Computed values

Formula, Space group, System, Theory, Remark, Result
NaAsTe2, R-3m, -, vdW-DF-cx, -, bulk modulus 30 GPa
W3Zn, Pm-3n, -, HSEsol, -, calculated band gap 0.0 eV
Ba2Zn2AsSbF2, P4mm, -, r2SCAN, -, lattice constant a 4.336 Å; lattice constant c 9.711 Å; density 5.823 g/cm³; mean distance to the nearest neighbour 2.642 Å
ZrNb2N, P4/nmm, -, MS-B86bl, -, calculated band gap 0.0 eV
BaSrCdCl6, Imm2, -, r2SCAN, -, lowest optical phonon at the zone centre (negative if imaginary) -55.33 cm⁻¹; mean electronic relative permittivity 3.112; long-wavelength refractive index (mean over directions) 1.764
RhPtAl2, P4/mmm, -, HSE03, -, bulk modulus 210 GPa
HfZr2C3, P3m1, -, r2SCAN, -, volume 16 Å³/atom
Ti2NiAl9, P-1, -, PBEsol, -, volume 15 Å³/atom
CaAu2Se2, P-3m1, -, PBEsol, -, lowest optical phonon at the zone centre (negative if imaginary) -53.04 cm⁻¹
TaNb2CN2, Cm, -, r2SCAN-L, doubtful: it includes the strain energy of another functional's geometry, energy of formation -1.0 eV/atom
RhPdCuAl, F-43m, ε_biax = +2% in the (111) plane, PBEsol, -, "density of states within about 0.2 eV of the Fermi level 0.282 states/eV per atom; mean Fermi velocity 6.203 10⁵ m/s; energy relative to the unstrained cell 12.12 meV/atom; mean in-plane stress, positive in tension 7.178 GPa"
VMoSi4C6, P3m1, -, r2SCAN, -, lowest optical phonon at the zone centre (negative if imaginary) 83.91 cm⁻¹